First-principles data

| Crystal | System | Functional | Remark | Maximum pinhole diameter after loss of the most weakly bound molecule [angstrom] | Covered area fraction (van der Waals spheres) | Maximum opening diameter [angstrom] | Mean top-atom height of the adsorbed molecules above the surface [angstrom] |
|---|---|---|---|---|---|---|---|
| bare Mo(110) | full inhibitor layer of phenylphosphonic acid (bound by PhPO3H2 → PC6H6O3* + ½ H2), 1.54 nm² cell, 2.0 molecules per nm² | r²SCAN+rVV10 | - | 6.9 | 0.89 | 1.1 | 4.6 |
| clean (100) surface of TiN | full inhibitor layer of thiophene (bound by thiophene → C4H3S* + ½ H2), 3.9 molecules per nm² in a 1.78 nm² surface cell | r²SCAN+rVV10 | its electronic state is in doubt; this layer may not form | 3.9 | 0.89 | 2.0 | 5.1 |
| clean (111) surface of iridium | full inhibitor layer of aniline (bound by aniline → aniline*), 1.3 molecules per nm² in a 1.59 nm² surface cell | r²SCAN+rVV10 | one more molecule would fit | 8.2 | 0.50 | 5.9 | 2.8 |
| OH-terminated amorphous Ta2O5 (4.7 OH nm⁻²) | full inhibitor layer of (dimethylamino)trimethylsilane (bound by SiMe3(NMe2) + H* → SiC3H9* + C2H7N), 3.9 molecules per nm² in a 1.27 nm² surface cell | r²SCAN+rVV10 | one patch of a glass that a learned potential made; the slab has a lower form | 2.6 | 0.99 | 0.5 | 3.3 |
| amorphous Si3N4 with 4.3 NH2 and 4.3 NH per 100 Å² of surface | full inhibitor layer of CF3COOH (bound by CF3COOH + NH2* → C2O2F3* + NH3), 3.4 molecules per nm² in a 1.16 nm² surface cell | r²SCAN+rVV10 | one patch of a glass that a learned potential made; the slab has a lower form | 5.1 | 0.69 | 2.9 | 3.2 |
| OH-terminated amorphous HfO2 (6.7 OH nm⁻²) | full inhibitor layer of butanethiol (bound by BuSH + OH* → C4H9S* + H2O), 3.3 molecules per nm² in a 1.19 nm² surface cell | r²SCAN+rVV10 | one patch of a glass that a learned potential made | 3.7 | 0.88 | 2.2 | 4.1 |
| clean (110) surface of tungsten | full inhibitor layer of aniline (bound by aniline → C6H6N* + ½ H2), 2.0 molecules per nm² in a 1.48 nm² surface cell | r²SCAN+rVV10 | the full layer's count is a toss-up | 6.2 | 0.75 | 3.5 | 2.9 |
| pristine NiSi(010) in the Pnma setting, where b is the smallest lattice parameter | full inhibitor layer of aniline (bound by aniline → C6H6N* + H*), 2.7 molecules per nm² in a 1.13 nm² surface cell | r²SCAN+rVV10 | the slab has a lower form | 4.8 | 0.80 | 3.3 | 5.5 |